DFT results

PBE+D3(BJ) predicts that CuAlCl4 (cuprous aluminum tetrachloride) (Cmmm, no. 65) has a crystal density of 3.142 g/cm3, a mean distance to the closest neighbouring atom of 2.341 Å, a unit-cell parameter a of 7.836 Å, a lattice parameter b of 8.948 Å, a cell length c of 3.502 Å and an average distance from the Cl site to its first coordination shell of 2.351 Å.

DFT-PBEsol gives cubic strontium stannate a crystal density of 6.306 g/cm3, a mean distance to the closest neighbouring atom of 2.199 Å, a unit-cell parameter a of 4.061 Å and a mean bond length between the Sn site and its 6 nearest neighbours of 2.031 Å. As measured, SrSnO3 (perovskite, Pnma) has a density of 6.434 g/cm³ (from unit-cell volume).

DFT-PBEsol predicts that TiAu2 (I4/mmm) has a crystal density of 14.89 g/cm3, a mean distance to the closest neighbouring atom of 2.788 Å, a unit-cell parameter a of 3.413 Å, a cell length c of 8.460 Å and a mean bond length between the Ti site and its 10 nearest neighbours of 2.797 Å. As measured, it has a = 3.419, c = 8.514 Å (C11b).

DFT-PBE gives ScLuAl2O6 (I-42m, no. 121) a crystal density of 6.311 g/cm3, a mean distance to the closest neighbouring atom of 1.936 Å, a unit-cell parameter a of 5.176 Å, a cell length c of 7.266 Å and a mean bond length between the Sc site and its 12 nearest neighbours of 2.597 Å.